Q: What does revPBE0 give for Sr6SiGeO2 (space group Imm2) (at 1.5 GPa)?
A: The cell volume per atom is 25.3 Å³/atom.

Task: estimate the WC result for CuGa$_2$AsS$_2$ (space group #119).
Answer: formation energy from the elements -0.47 eV per atom